First-principles data

formula  case  method  remark  result
ideal bcc W crystal  tensile test along the (112) normal at 0 K with fixed in-plane lattice parameters and no shear, slip prevented by using the smallest cell, tension taken as positive  r2SCAN meta-GGA  -  σnn(ε = 18%) 46.2 GPa; σnn(ε = 21%) 48.4 GPa; σnn(ε = 24%) 49.9 GPa; σnn(ε = 27%) 50.9 GPa; σnn(ε = 30%) 51.4 GPa; σnn(ε = 33%) 51.6 GPa
Σ59 (553)[1-10] symmetric tilt grain boundary in fcc Cu  extension normal to the interface at 0 K, in-plane cell vectors frozen, 50-site bicrystal, minimum width 2.5 Å, interfaces 12 Å apart, 450 eV kinetic energy cutoff, strain relative to the solute-free bicrystal length, tensile stress positive  r2SCAN meta-GGA  not fully relaxed; a rearranged structure's, as it has already given way in part  σnn(ε = 15%) 8.7 GPa
a perfect crystal of L12 Al3Sc  pulled normal to (210) at 0 K with the lateral lattice held and no shear, in its smallest cell, which allows no slip, tension positive  r2SCAN meta-GGA  -  σnn(ε = 0%) 0.0 GPa; σnn(ε = 3%) 5.2 GPa; σnn(ε = 6%) 9.1 GPa; σnn(ε = 9%) 11.5 GPa; σnn(ε = 12%) 13.3 GPa; σnn(ε = 15%) 14.8 GPa
perfect crystal of fluorite NiSi2  tensile test along the (113) normal at 0 K with fixed in-plane lattice parameters and no shear, slip prevented by using the smallest cell, tension taken as positive  r2SCAN meta-GGA  -  σnn(ε = 0%) 0.0 GPa; σnn(ε = 3%) 6.4 GPa; σnn(ε = 6%) 11.7 GPa; σnn(ε = 9%) 16.0 GPa; σnn(ε = 12%) 19.3 GPa; σnn(ε = 15%) 22.0 GPa